DFT results

When tetragonal Ba2CuPuO6 [I4/m, no. 87] is calculated with r²SCAN, the energy separation to the next valence band of the same spin is 0.23 eV.